Q: What does scalar-relativistic PBE0 give for a free pair of neutral potassium and lanthanum atoms (energies in the center-of-mass system, collision at zero impact parameter, lowest state found) (remark: not checked against measurements)?
A: The distance of closest approach (at 1000 eV) is 0.604 Å and the distance of closest approach (at 3000 eV) is 0.416 Å.

Q: What does scalar-relativistic LDA give for a free pair of neutral palladium and gold atoms (energies in the center-of-mass system, collision at zero impact parameter, lowest state found) (remark: not checked against measurements)?
A: The distance of closest approach (at 1000 eV) is 0.743 Å and the distance of closest approach (at 3000 eV) is 0.547 Å.

Task: estimate the scalar-relativistic MP2 result for an isolated pair of neutral V and La atoms (lowest electronic state found, head-on collision, by centre-of-mass energy) (remark: not checked against measurements; less sure, as one determinant describes the pair poorly; far from CCSD(T), as second order isn't enough).
Answer: distance of closest approach (at 1 eV) 1.688 Å and distance of closest approach (at 3 eV) 1.637 Å

Task: estimate the scalar-relativistic PBE0 result for an isolated pair of neutral He and Hf atoms (lowest electronic state found, head-on collision, by centre-of-mass energy) (remark: not checked against measurements).
Answer: distance of closest approach (at 300 eV) 0.4674 Å, distance of closest approach (at 1000 eV) 0.295 Å and distance of closest approach (at 3000 eV) 0.1817 Å

Task: estimate the scalar-relativistic ωB97M-V result for an isolated pair of neutral Rh and Te atoms (lowest electronic state found, head-on collision, by centre-of-mass energy) (remark: not checked against measurements).
Answer: distance of closest approach (at 1 eV) 1.913 Å, distance of closest approach (at 3 eV) 1.839 Å, distance of closest approach (at 10 eV) 1.682 Å, distance of closest approach (at 30 eV) 1.480 Å, distance of closest approach (at 100 eV) 1.221 Å and distance of closest approach (at 300 eV) 0.970 Å

Task: estimate the scalar-relativistic LDA result for a free pair of neutral molybdenum and gold atoms (energies in the center-of-mass system, collision at zero impact parameter, lowest state found) (remark: not checked against measurements).
Answer: distance of closest approach (at 1 eV) 1.905 Å, distance of closest approach (at 3 eV) 1.830 Å, distance of closest approach (at 10 eV) 1.669 Å, distance of closest approach (at 30 eV) 1.459 Å, distance of closest approach (at 100 eV) 1.198 Å and distance of closest approach (at 300 eV) 0.966 Å

Q: What does scalar-relativistic LDA give for a free pair of neutral ruthenium and lutetium atoms (energies in the center-of-mass system, collision at zero impact parameter, lowest state found) (remark: not checked against measurements)?
A: The distance of closest approach (at 1000 eV) is 0.704 Å and the distance of closest approach (at 3000 eV) is 0.521 Å.

Task: estimate the scalar-relativistic PBE0 result for an isolated pair of neutral Y and W atoms (lowest electronic state found, head-on collision, by centre-of-mass energy) (remark: not checked against measurements).
Answer: distance of closest approach (at 300 eV) 0.938 Å, distance of closest approach (at 1000 eV) 0.699 Å and distance of closest approach (at 3000 eV) 0.515 Å

Task: estimate the scalar-relativistic MP2 result for an isolated pair of neutral Li and Na atoms (lowest electronic state found, head-on collision, by centre-of-mass energy) (remark: not checked against measurements).
Answer: distance of closest approach (at 1 eV) 1.787 Å, distance of closest approach (at 3 eV) 1.422 Å, distance of closest approach (at 10 eV) 1.046 Å, distance of closest approach (at 30 eV) 0.794 Å, distance of closest approach (at 100 eV) 0.553 Å and distance of closest approach (at 300 eV) 0.332 Å

Q: What does scalar-relativistic LDA give for a free pair of neutral chlorine and platinum atoms (energies in the center-of-mass system, collision at zero impact parameter, lowest state found) (remark: not checked against measurements; lacks spin-orbit coupling, which matters here)?
A: The distance of closest approach (at 1 eV) is 1.626 Å, the distance of closest approach (at 3 eV) is 1.575 Å, the distance of closest approach (at 10 eV) is 1.458 Å, the distance of closest approach (at 30 eV) is 1.286 Å and the distance of closest approach (at 100 eV) is 1.052 Å.

Q: What does scalar-relativistic CCSD(T) give for a free pair of neutral osmium and lead atoms (energies in the center-of-mass system, collision at zero impact parameter, lowest state found) (remark: not checked against measurements)?
A: The distance of closest approach (at 300 eV) is 1.045 Å.

Task: estimate the scalar-relativistic Hartree-Fock result for a free pair of neutral carbon and tin atoms (energies in the center-of-mass system, collision at zero impact parameter, lowest state found) (remark: not checked against measurements).
Answer: distance of closest approach (at 1 eV) 1.651 Å, distance of closest approach (at 3 eV) 1.563 Å, distance of closest approach (at 10 eV) 1.377 Å, distance of closest approach (at 30 eV) 1.132 Å, distance of closest approach (at 100 eV) 0.856 Å and distance of closest approach (at 300 eV) 0.636 Å

Q: What does scalar-relativistic MP2 give for an isolated pair of neutral Si and Zr atoms (lowest electronic state found, head-on collision, by centre-of-mass energy) (remark: not checked against measurements)?
A: The distance of closest approach (at 1000 eV) is 0.517 Å and the distance of closest approach (at 3000 eV) is 0.343 Å.

Q: What does scalar-relativistic PBE0 give for an isolated pair of neutral P and Ta atoms (lowest electronic state found, head-on collision, by centre-of-mass energy) (remark: not checked against measurements; lacks spin-orbit coupling, which matters here)?
A: The distance of closest approach (at 1 eV) is 1.684 Å, the distance of closest approach (at 3 eV) is 1.632 Å, the distance of closest approach (at 10 eV) is 1.505 Å, the distance of closest approach (at 30 eV) is 1.303 Å, the distance of closest approach (at 100 eV) is 1.041 Å and the distance of closest approach (at 300 eV) is 0.803 Å.

Task: estimate the scalar-relativistic ωB97M-V result for a free pair of neutral magnesium and tellurium atoms (energies in the center-of-mass system, collision at zero impact parameter, lowest state found) (remark: not checked against measurements).
Answer: distance of closest approach (at 1000 eV) 0.531 Å

Task: estimate the scalar-relativistic PBE0 result for an isolated pair of neutral P and Tl atoms (lowest electronic state found, head-on collision, by centre-of-mass energy) (remark: not checked against measurements; lacks spin-orbit coupling, which matters here).
Answer: distance of closest approach (at 1 eV) 1.931 Å, distance of closest approach (at 3 eV) 1.800 Å, distance of closest approach (at 10 eV) 1.590 Å, distance of closest approach (at 30 eV) 1.352 Å and distance of closest approach (at 100 eV) 1.074 Å

Task: estimate the scalar-relativistic MP2 result for an isolated pair of neutral Mn and In atoms (lowest electronic state found, head-on collision, by centre-of-mass energy) (remark: not checked against measurements; less sure, as one determinant describes the pair poorly).
Answer: distance of closest approach (at 30 eV) 1.409 Å

Task: estimate the scalar-relativistic MP2 result for a free pair of neutral helium and silicon atoms (energies in the center-of-mass system, collision at zero impact parameter, lowest state found) (remark: not checked against measurements).
Answer: distance of closest approach (at 1 eV) 1.588 Å, distance of closest approach (at 3 eV) 1.253 Å, distance of closest approach (at 10 eV) 0.975 Å, distance of closest approach (at 30 eV) 0.754 Å, distance of closest approach (at 100 eV) 0.523 Å and distance of closest approach (at 300 eV) 0.3162 Å

Task: estimate the scalar-relativistic PBE0 result for an isolated pair of neutral In atoms (lowest electronic state found, head-on collision, by centre-of-mass energy) (remark: not checked against measurements).
Answer: distance of closest approach (at 1000 eV) 0.721 Å and distance of closest approach (at 3000 eV) 0.521 Å

Q: What does scalar-relativistic CCSD(T) give for an isolated pair of neutral Y and Hf atoms (lowest electronic state found, head-on collision, by centre-of-mass energy) (remark: not checked against measurements)?
A: The distance of closest approach (at 300 eV) is 0.935 Å, the distance of closest approach (at 1000 eV) is 0.693 Å and the distance of closest approach (at 3000 eV) is 0.513 Å.

Q: What does scalar-relativistic ωB97M-V give for a free pair of neutral lithium and cadmium atoms (energies in the center-of-mass system, collision at zero impact parameter, lowest state found) (remark: not checked against measurements)?
A: The distance of closest approach (at 1000 eV) is 0.328 Å and the distance of closest approach (at 3000 eV) is 0.1952 Å.

Q: What does scalar-relativistic LDA give for a free pair of neutral oxygen and krypton atoms (energies in the center-of-mass system, collision at zero impact parameter, lowest state found) (remark: not checked against measurements)?
A: The distance of closest approach (at 1 eV) is 1.519 Å, the distance of closest approach (at 3 eV) is 1.402 Å, the distance of closest approach (at 10 eV) is 1.232 Å, the distance of closest approach (at 30 eV) is 1.052 Å, the distance of closest approach (at 100 eV) is 0.839 Å and the distance of closest approach (at 300 eV) is 0.631 Å.

Task: estimate the scalar-relativistic CCSD(T) result for a free pair of neutral molybdenum atoms (energies in the center-of-mass system, collision at zero impact parameter, lowest state found) (remark: not checked against measurements).
Answer: distance of closest approach (at 1000 eV) 0.671 Å and distance of closest approach (at 3000 eV) 0.4757 Å

Q: What does scalar-relativistic ωB97M-V give for a free pair of neutral silver and iridium atoms (energies in the center-of-mass system, collision at zero impact parameter, lowest state found) (remark: not checked against measurements; lacks spin-orbit coupling, which matters here)?
A: The distance of closest approach (at 1 eV) is 2.028 Å, the distance of closest approach (at 3 eV) is 1.923 Å, the distance of closest approach (at 10 eV) is 1.727 Å, the distance of closest approach (at 30 eV) is 1.491 Å and the distance of closest approach (at 100 eV) is 1.218 Å.

Task: estimate the scalar-relativistic r2SCAN result for a free pair of neutral carbon and sodium atoms (energies in the center-of-mass system, collision at zero impact parameter, lowest state found) (remark: not checked against measurements).
Answer: distance of closest approach (at 1000 eV) 0.258 Å and distance of closest approach (at 3000 eV) 0.1402 Å

Q: What does scalar-relativistic MP2 give for an isolated pair of neutral Sb and Re atoms (lowest electronic state found, head-on collision, by centre-of-mass energy) (remark: not checked against measurements; lacks spin-orbit coupling, which matters here)?
A: The distance of closest approach (at 1 eV) is 2.000 Å, the distance of closest approach (at 3 eV) is 1.911 Å, the distance of closest approach (at 10 eV) is 1.745 Å, the distance of closest approach (at 30 eV) is 1.536 Å and the distance of closest approach (at 100 eV) is 1.250 Å.

Q: What does scalar-relativistic LDA give for a free pair of neutral zirconium and ruthenium atoms (energies in the center-of-mass system, collision at zero impact parameter, lowest state found) (remark: not checked against measurements)?
A: The distance of closest approach (at 1 eV) is 1.530 Å, the distance of closest approach (at 3 eV) is 1.502 Å, the distance of closest approach (at 10 eV) is 1.427 Å, the distance of closest approach (at 30 eV) is 1.299 Å, the distance of closest approach (at 100 eV) is 1.101 Å and the distance of closest approach (at 300 eV) is 0.899 Å.

Q: What does scalar-relativistic MP2 give for a free pair of neutral indium and barium atoms (energies in the center-of-mass system, collision at zero impact parameter, lowest state found) (remark: not checked against measurements)?
A: The distance of closest approach (at 1000 eV) is 0.740 Å and the distance of closest approach (at 3000 eV) is 0.533 Å.

Task: estimate the scalar-relativistic r2SCAN result for an isolated pair of neutral Na and Fe atoms (lowest electronic state found, head-on collision, by centre-of-mass energy) (remark: not checked against measurements).
Answer: distance of closest approach (at 1 eV) 1.861 Å, distance of closest approach (at 3 eV) 1.653 Å, distance of closest approach (at 10 eV) 1.375 Å, distance of closest approach (at 30 eV) 1.118 Å, distance of closest approach (at 100 eV) 0.855 Å and distance of closest approach (at 300 eV) 0.614 Å

Q: What does scalar-relativistic Hartree-Fock give for an isolated pair of neutral C and Br atoms (lowest electronic state found, head-on collision, by centre-of-mass energy) (remark: not checked against measurements)?
A: The distance of closest approach (at 1000 eV) is 0.3814 Å and the distance of closest approach (at 3000 eV) is 0.2337 Å.

Q: What does scalar-relativistic LDA give for a free pair of neutral nitrogen and krypton atoms (energies in the center-of-mass system, collision at zero impact parameter, lowest state found) (remark: not checked against measurements)?
A: The distance of closest approach (at 1000 eV) is 0.4033 Å and the distance of closest approach (at 3000 eV) is 0.2559 Å.

Q: What does scalar-relativistic LDA give for a free pair of neutral neon and bismuth atoms (energies in the center-of-mass system, collision at zero impact parameter, lowest state found) (remark: not checked against measurements; lacks spin-orbit coupling, which matters here)?
A: The distance of closest approach (at 1 eV) is 2.245 Å, the distance of closest approach (at 3 eV) is 1.890 Å, the distance of closest approach (at 10 eV) is 1.550 Å, the distance of closest approach (at 30 eV) is 1.288 Å and the distance of closest approach (at 100 eV) is 1.019 Å.